With HSEsol, we obtain for a (101̄0)-oriented surface of 4H-ZnS (P6₃mc, No. 186) (16.7 Å slab) a VBM depth below vacuum of 6.5 eV. As measured, ZnS (phase not stated) has an ionisation energy of 7.5 eV. Calculations on the (010) surface of Ta2O5 (Cmmm) (13.1 Å film) with PBE yield a γ_surf of 0.6 J/m^2. With r2SCAN, we obtain for Si substituting for As in LiAsF6 (R-3) (1 in 4) (remark: doubtful: two programs disagree under PBEsol) an energy of substitution of -2.1 eV. Calculations on LuNaO₂ (I4₁/amd, No. 141) with PBE yield a C44 of 72.28 GPa, a VRH Poisson's ratio of 0.231, an aggregate compressional wave velocity VP of 5.200 km/s, a transverse elastic wave velocity in the polycrystal of 3.074 km/s and a Debye characteristic temperature from elastic data of 434.3 K. With LDA, we obtain for TiSiO₄ (Cmmm, No. 65) a unit-cell parameter a of 6.189 angstrom, a b-axis lattice constant of 6.239 angstrom, a c of 2.764 angstrom, a ρ of 4.355 g/cm^3, an average nearest-neighbor distance ⟨dNN⟩ of 1.810 angstrom and a shortest interatomic distance d_min of 1.790 angstrom. With r2SCAN, we obtain for GaIr₄Zr₂Sr₂ (C2/m, No. 12) (remark: doubtful: it includes the strain energy of another functional's geometry) a formation energy of -0.6 eV per atom. Calculations on a (0001)-oriented surface of dhcp Al (7.1 Å slab) with LDA yield a γ_surf of 0.9 J/m^2. When Al (fcc, Fm-3m) is measured, the mean surface energy is 1.169 J/m² (polycrystal, ultrasonic measurement). Calculations on Sb substituting for Se in Li4PbSe2I2 (P4/mmm) (25% Sb) with AM05 yield a net spin magnetic moment per cell of 1 μB and a largest local spin magnetic moment μ_spin of 0.223 μB.